PBE gives ordered Hf$_{0.5}$Ti$_{0.5}$Si (No. 47) an a-axis length of 3.771 angstrom, a b-axis lattice constant of 3.858 angstrom, a unit cell dimension c of 4.433 angstrom, a density ρ of 7.275 g/cm^3 and an average nearest-neighbor distance ⟨d$_{NN}$⟩ of 2.697 angstrom.